1. InAlTe2 in R-3m: DFT (PBEsol) E_f -0.29 eV per atom
2. V₂MoSi in No. 131: BEEF-vdW (remark: doubtful: it includes the strain energy of another functional's geometry) E_f -0.45 eV per atom
3. Mg₄GeSe₄S in No. 8: DFT (r2SCAN) E_f -1.21 eV per atom
4. AgAuAl2Se4 in I-4: PET-OMAD-S (machine-learned potential) E_f -0.49 eV per atom
5. YScCTe in No. 187: hybrid DFT (HSE06) E_f -1.04 eV per atom
6. Ba₂MgSi in No. 38: hybrid DFT (HSE06) (remark: doubtful: it includes the strain energy of another functional's geometry) E_f -0.22 eV per atom
7. AuCu₃ in No. 47: SCAN+rVV10 (remark: doubtful: it includes the strain energy of another functional's geometry) E_f -0.05 eV per atom [expt.: AuCu3 (phase not stated): formation enthalpy = -27.5 kJ/mol (298 K)]
8. ordered ZnSe₀.₇₅Te₀.₂₅ in No. 8: DFT (PBEsol) E_f -0.58 eV per atom
9. YPdRhGe₂ in No. 119: DFT-LDA E_f -0.88 eV per atom
10. Ba3Lu4O9 in R3: rVV10 (remark: doubtful: it includes the strain energy of another functional's geometry) E_f -3.42 eV per atom
11. Cd₃Hg₂STe₄ in No. 160: DFT (r2SCAN) E_f -0.42 eV per atom
12. Pb3Hf2SnO9 in P3m1: hybrid DFT (HSE06) E_f -2.18 eV per atom
13. Cd₂Mg₂SeTe₃ in No. 160: optB86b-vdW E_f -0.69 eV per atom
14. NiPdAg2O4 in P2/m: DFT (r2SCAN) E_f -0.54 eV per atom
15. SrMgAuAg in No. 160: LAK E_f -0.45 eV per atom
16. Ag₃Au₃O₄ in No. 166: hybrid DFT (HSE06) E_f 0.16 eV per atom